hexagonal Y₂ScGa₆ intermetallic in P6/mmm, No. 191 was studied in PET-OMAD-S (machine-learned potential), where its formation energy equals -0.65 eV/atom. Within HISS, tetragonal CuGa₂AsSe₂ in I-4m2, No. 119 (using the CuGa₂AsTe₂ cell parameters) is found to have a calculated band gap of 0.68 eV. orthorhombic Mo₂PtNi intermetallic in Pmmm, No. 47 was studied in r²SCAN, where its density of states within about 0.2 eV of the Fermi level equals 0.769 states/eV per atom, its mean Fermi velocity equals 3.800 10⁵ m/s, its shear modulus (Hill average) equals 105.3 GPa, its Young's modulus (Hill average) equals 280.0 GPa, its Poisson's ratio (Hill average) equals 0.329 and its longitudinal speed of sound in a polycrystal equals 5.621 km/s. Within DD-PBE0, cubic rubidium palladium hydride (Rb₂PdH₆) in Fm-3m, No. 225 (3 GPa) is found to have a calculated band gap of 5.74 eV.